orthorhombic AuCoSi$_2$ in Pmc2$_1$ by DFT (PBE) => unit cell dimension a 3.478 Å, unit-cell edge length b 6.025 Å, length of lattice vector c 5.441 Å, calculated density 9.092 g/cm3, avg. NN distance r$_{NN}$ 2.323 Å, shortest interatomic distance 2.269 Å
monoclinic Al$_2$Ga in C2/c by DFT (PBEsol) => unit cell dimension a 4.994 Å, unit-cell edge length b 8.692 Å, length of lattice vector c 4.882 Å, calculated density 4.101 g/cm3, avg. NN distance r$_{NN}$ 2.823 Å, β angle of the conventional unit cell 109.1 deg
(11$\bar{2}$0)-oriented hexagonal BiCu surface in P6$_3$/mmc, 8.8 Å slab by DFT (PBE) => work function Φ 4.18 eV
tetragonal LaPd$_2$Sb$_2$ in P4/nmm by r2SCAN meta-GGA => D(E) averaged from about 0.2 eV below to about 0.2 eV above E$_F$ 0.326 states/eV per atom
monoclinic CdMnO$_2$ in Cm by TPSS => D(E) averaged from about 0.4 eV below to about 0.4 eV above E$_F$ 0.160 states/eV per atom, spin polarisation near the Fermi level 68.51 %, largest atomic spin magnetic moment 3.905 Bohr magnetons
monoclinic Al$_2$GaInSe$_6$ in Cm, Ge$_\text{Al}$ (4-fold site), with 16.7% germanium by r2SCAN meta-GGA => computed largest gap near E$_F$ 0.893 eV, computed gap between the highest occupied and lowest unoccupied levels 0.000 eV
Mg2OsH6 in Fm-3m, Na substituting for Mg, 1 in 16 by r2SCAN meta-GGA => unit cell dimension a 6.663 Å, average distance from the dopant site to its 12 nearest neighbors 2.392 Å, relative variation of the volume per atom 1.366 %
orthorhombic InNi$_2$Sb in Pmn2$_1$ by SevenNet-0 (machine-learned potential) => bulk modulus 107 GPa
hexagonal GaS, Ge$_\text{Ga}$, 1-in-16 doping, with +0.8% equibiaxial strain parallel to (0001) by PBE+D3(BJ) (remark: doubtful: the moment doesn't fit the electron count, so bands are partly filled on this k-mesh) => total magnetic moment per cell 0.555 Bohr magnetons, largest atomic spin magnetic moment 0.075 Bohr magnetons
orthorhombic AgBiK$_2$ in Cmcm by DFT (PBEsol) => electron effective mass m* 0.17 mₑ
Nb by PET-MAD-S 1.6 (machine-learned potential) => shear modulus (VRH average) 7.86 GPa, Young's modulus E in the Hill approximation 23.01 GPa, elastic constant C$_{11}$ 142.6 GPa, elastic constant C$_{12}$ 88.74 GPa, elastic constant C$_{44}$ 2.27 GPa, ν$_H$ 0.464; vs observed: shear modulus 37.5 GPa (bcc, polycrystal, 298 K, commercial purity), Young's modulus 105 GPa (293 K, isotropic aggregate), C11 246 GPa (single crystal, 298 K, adiabatic), C12 134.5 GPa (bcc, single crystal, 300 K, adiabatic), C44 28.7 GPa (single crystal, 300 K), Poisson's ratio 0.38
(11$\bar{2}$0)-oriented trigonal LaO$_3$Y surface in P3m1, 7.6 Å slab by DFT (PBE) => electron affinity (EA) 1.36 eV
La2BrCl5 in Pm by DFT (PBEsol) => static ε$_r$ 9.3
(11$\bar{2}$0)-oriented rhombohedral Mg$_3$O$_4$Zn surface in R$\bar{3}$m, 4.5 Å slab by HSE06 hybrid DFT => computed minimum direct energy gap 2.090 eV
MoReSe4 in Cm, sheet, 1 layer by DFT-LDA => D(E) averaged from about 0.2 eV below to about 0.2 eV above E$_F$ 0.430 states/eV per atom
GaAlAsSb in P3m1, (11-20) surface, 6.3 Å film by SevenNet-l3i5 (machine-learned potential) => γ$_{surf}$ 0.44 J m⁻²
(110)-oriented monoclinic MoSi$_4$W surface in C2/m, 11.8 Å slab by DFT (PBEsol) => γ$_{surf}$ 2.47 J m⁻²
(11$\bar{2}$0)-oriented trigonal Al$_2$GaInN$_4$ surface in P3m1, 4.8 Å slab by DFT (PBEsol) => γ$_{surf}$ 1.86 J m⁻²
NbPt2Al3 in Pmc21, (110) surface, 11.2 Å film by r2SCAN meta-GGA => work function Φ 4.53 eV
(001)-oriented cubic OSeZr surface in P2$_1$3, 8.7 Å slab by r2SCAN meta-GGA => electron affinity (EA) 3.01 eV
trigonal C$_6$Ta$_5$Zr in P$\bar{3}$m1, V$_\text{Ta}^{×}$ (site 1 of 3), 48 atoms per supercell by r²SCAN+D3(BJ) => D(E) averaged from about 0.4 eV below to about 0.4 eV above E$_F$ 0.246 states/eV per atom
Na3WN3 in Cc, Ca substituting for Na (site 4 of 6), 1 in 12 by DFT (PBE) => computed largest gap near E$_F$ 1.534 eV, computed gap between the highest occupied and lowest unoccupied levels 0.000 eV
trigonal S$_2$V in P$\bar{3}$m1 by DFT-LDA (remark: doubtful: it includes the strain energy of another functional's geometry) => ΔH$_f$ -1.07 eV per atom
C14 Laves phase LuOs$_2$ by DFT (PBE) => atomic volume 17.4 Å^3/atom